Calculated properties

PBEsol gives tetragonal Ti-W-Cu compound Ti$_{2}$WCu (P4/mmm) an intrinsic resistivity at 300 K of 27.3 micro-ohm cm.